Compound; Symmetry; Theory; EFG V_zz (Zr) [×10²¹ V/m²]; EFG asymmetry parameter η at the Zr site; Magnitude of e²qQ/h at the Zr site [MHz]; Position of the highest-frequency peak in the zirconium NQR spectrum [MHz]; EFG V_zz (Ga) [×10²¹ V/m²]; EFG asymmetry parameter η at the Ga site
intermetallic ZrPd₈Ga₂; C2/m; DFT-r2SCAN; 1.39; 0.77; 5.92; 1.63; 4.41; 0.71